Compound & Symmetry & Functional & Remark & B/G & Compressional wave velocity [km/s] & Transverse sound velocity [km/s] & Debye sound velocity vD [km/s] & θ_Debye [K] & Minimum lattice thermal conductivity [W/(m K)] \\
\hline
Ag3BiF6 & P21/c & r2SCAN & - & 6.36 & 2.87 & 1.03 & 1.17 & 139 & 0.43 \\
Ba₇SiO₄(BO₃)₃Br & P6₃mc & r2SCAN & - & 2.35 & 4.57 & 2.38 & 2.67 & 312 & 0.80 \\
Cr₂TiO₅ & Cmcm & r2SCAN+U & - & 2.03 & 8.52 & 4.65 & 5.18 & 693 & 2.0 \\
Ti₄Ru₃Rh & Pmmm & r2SCAN & metallic, and in good metals electrons carry most of the heat & 2.14 & 6.52 & 3.49 & 3.90 & 477 & 1.3 \\
TaVRh2 & P4/mmm & r2SCAN & metallic, and in good metals electrons carry most of the heat & 2.26 & 5.49 & 2.89 & 3.24 & 393 & 1.0 \\
NbNi₅ & F-43m & r2SCAN & metallic, and in good metals electrons carry most of the heat & 2.04 & 6.41 & 3.49 & 3.89 & 512 & 1.5 \\
YbPd₂Ge₂ & I4/mmm & r2SCAN & metallic, and in good metals electrons carry most of the heat & 3.42 & 3.90 & 1.79 & 2.01 & 227 & 0.60 \\
LaSnF₇ & P2₁/c & r2SCAN & - & 1.57 & 4.05 & 2.38 & 2.64 & 309 & 0.76 \\
MnSeS & R3m & r2SCAN+rVV10 & - & 1.75 & 3.71 & 2.11 & 2.35 & 258 & 0.60 \\
La8GaAl7O24 & Pm-3m & r2SCAN & - & 1.51 & 7.73 & 4.59 & 5.08 & 681 & 1.9 \\
MnFeSbO6 & P42nm & r2SCAN+U & - & 1.94 & 7.98 & 4.41 & 4.91 & 669 & 2.0 \\
VRh4Zn2Ga & P4/mmm & r2SCAN & metallic, and in good metals electrons carry most of the heat & 2.67 & 5.65 & 2.82 & 3.17 & 398 & 1.1 \\
scandium orthoniobate & C2/c & r2SCAN & - & 3.04 & 6.85 & 3.27 & 3.68 & 493 & 1.5 \\
LaMg₃Rh & P2₁/m & r2SCAN & metallic, and in good metals electrons carry most of the heat & 2.47 & 4.09 & 2.10 & 2.35 & 245 & 0.56 \\
HfCo₃B₂ & P6/mmm & r2SCAN & metallic, and in good metals electrons carry most of the heat & 1.55 & 6.99 & 4.12 & 4.56 & 630 & 1.8 \\
Sc₃MoO₆ & R-3 & r2SCAN+U & - & 2.48 & 7.95 & 4.07 & 4.56 & 592 & 1.7 \\